Computed values

We ran r²SCAN on a Ga atom (neighbours O at 1.81, 1.83 and 1.86 Å; H at 1.63 Å; nearest metal Zn at 2.69 Å; 1.63 Å from the defect) at an O vacancy holding one H (charge +1; as H on metal; the missing O was bonded to 1 In, 1 Ga and 1 Zn; nearest metals Zn at 2.0 Å, Ga at 2.0 Å, In at 2.5 Å, Ga at 2.7 Å and Ga at 3.1 Å) in InGaZnO4 (amorphous) (remark: not checked against measurements; a learned potential made the glass; without the cell's charged background, about 0.2 eV higher per unit of positive charge; with the core hole its sign may differ) and found that its initial-state Ga 1s binding energy relative to the average for gallium in the defect-free film is 0.23 eV and its defect-induced initial-state shift in the Ga 1s binding energy of the same atom is 0.41 eV.